Formula & Space group & Theory & Theoretical E$_g$ [eV] \\
\hline
KMgHBr$_2$ & P4/mmm & hybrid DFT (HSE06) & 3.9 \\